r²SCAN gives ZnNi7Co5Si12 (space group Pmm2) a formation energy from the elements of -0.32 eV per atom.
r2SCAN+rVV10 gives β-tin selenide a calculated Eg of 0.31 eV. When SnSe (Pnma) is measured, the band gap is 0.9 eV (indirect).
r2SCAN+U, scaled to measurement predicts that MgAgPS4 (space group Pna2_1) (remark: relaxed in a mixed state, so perhaps too high) has a Mn²⁺ emission energy (r2SCAN+U) of 1.47 eV.
an optimally tuned hybrid with spin-orbit coupling gives Al2AsP (space group P-4m2) a calculated Eg of 2.17 eV.